Computed values

We ran MACE-MPA-0 (machine-learned potential) on O_N (next to 1 Y and 5 Zr) in YZr2N3 (space group I4/mmm) (substitution level 1/15) and found that its substitution energy is -1.8 eV. When a substitutional vanadium impurity at the titanium site in K2HTiF7 (space group P21/m) (substitution level 1/4) is calculated with PBEsol, the substitution energy is 2.9 eV. We ran PET-OMat-S (machine-learned potential) on Ga_Zn (next to 10 Zn) in MgNiZn11 (space group P-1) (substitution level 1/22) (remark: doubtful) and found that its substitution energy is 0.3 eV. We ran LDA on Te_I (3-fold site) in PtPbBi6I12 (space group R-3) (substitution level 1/24) (remark: doubtful: it includes the strain energy of another functional's geometry) and found that its substitution energy is 1.2 eV. When In_Zn in Sc2Rh4ZnSn (space group R-3m) (substitution level 1/4) is calculated with rev-vdW-DF2 (remark: doubtful: it includes the strain energy of another functional's geometry), the substitution energy is 0.1 eV. We ran HSE06 on Ag substituting for Rh in RhPtGe2 (space group Pmn21) (1 in 8) and found that its substitution energy is 2.4 eV. When Ta_Hf (15-fold site) in Hf2Ni12P7 (space group P-6) (substitution level 1/4) is calculated with PBEsol, the substitution energy is 1.5 eV. When Li substituting for Ga in CaRh3GaGe (space group P-6m2) (1 in 6) is calculated with PBEsol, the substitution energy is 1.7 eV. We ran MS-B86bl on Cd substituting for In in Zr5In (space group P-62m) (1 in 6) (remark: doubtful: it includes the strain energy of another functional's geometry) and found that its substitution energy is 0.7 eV. We ran MACE-MPA-0+D3(BJ) (machine-learned potential) on In_Se (4-fold site) in Bi2Se3O10 (space group C2/c) (substitution level 1/6) and found that its substitution energy is 0.2 eV. When Zn_Zr in Ruddlesden-Popper Ba2ZrO4 (substitution level 1/5) is calculated with r2SCAN+D3(BJ)-ATM, the substitution energy is 10.1 eV. We ran r2SCAN+D3(BJ)-ATM on S_P (next to 3 Mo and 3 W) in TaW2MoP4 (space group P3m1) (substitution level 1/16) and found that its substitution energy is 0.7 eV. When Bi_Sb in RbGaSbH (space group P3m1) (substitution level 1/9) is calculated with PET-MAD-S 1.6 (machine-learned potential), the substitution energy is 0.3 eV. We ran PBEsol on Mn_Rh (site 1 of 2) in La8Rh5Co (space group I-4) (substitution level 1/10) and found that its substitution energy is 2.9 eV. We ran PET-OMat-S (machine-learned potential) on Ti_In in chalcopyrite AgInSe2 (space group I-42d) (substitution level 1/8) and found that its substitution energy is -0.8 eV. We ran PBEsol on P_S (site 1 of 3) in a sheet of TaWS3Se (substitution level 1/18) and found that its substitution energy is 1.9 eV.